According to r²SCAN, a Ga atom (neighbours O at 1.82, 1.83 and 1.86 Å; nearest metal Zn at 2.98 Å; 1.74 Å from the defect) with the most spin in its sphere at an O vacancy (charge +1; the missing O was bonded to 3 Ga and 1 Zn; nearest metals Ga at 1.7 Å, Ga at 1.9 Å, Ga at 2.3 Å, Zn at 2.4 Å and Ga at 3.1 Å) in amorphous ternary oxide containing gallium and zinc in a mole ratio of 1 to 2 (remark: a learned potential made the glass; this form is never the stable one in HSE06) has a net s spin on the atom (in its PAW sphere) of 0.042 electrons, a net p spin on the atom (in its PAW sphere) of 0.077 electrons and a net d spin on the atom (in its PAW sphere) of 0.013 electrons.